With RPBE, we obtain for a threefold-coordinated Ga with a dangling bond, bonded to two As and one O, near the interface of Al2O3 on the cation-terminated In0.5Ga0.5As(001) surface (0.5 Å into the In0.5Ga0.5As from interface 1, the upper cation-terminated (001) face of In0.5Ga0.5As against Al2O3, total charge 0, reaction: Ga• + HF → Ga-F + H) (remark: one path at one site in one model; the released atom ends up bonded, not free; an end point may not be fully relaxed; more than one step, with one saddle converged; not checked against measurements) a ΔETS vs. DB⁰ + HF(g) of 0.72 eV.
With r2SCAN, we obtain for silicon dangling bond with two Si neighbors and one O neighbor, near the interface between Si(001) and Al2O3 (0.6 Å into the Si from interface 2, the lower (001) face of Si against Al2O3, total charge 0, reaction: Si• + HF → Si-F + H) (remark: one path at one site in one model; the released atom ends up bonded, not free; an end point may not be fully relaxed; more than one step, with one saddle converged; not checked against measurements) a ΔETS vs. DB⁰ + HF(g) of 0.82 eV.